With r²SCAN+rVV10, we obtain for the Nb(100) [Im-3m]/InF3(11-20) [R-3c] interface a shortest nearest-neighbour distance across the interface of 2.06 Å and a dipole potential step across the interface of -2.98 eV. Calculations on the 2D heterostructure TiNBr/InSe with r²SCAN+rVV10 yield an interlayer binding energy of 10.6 meV/Å^2, an interlayer spacing of 3.54 Å and an interlayer dipole step of -0.0208 eV.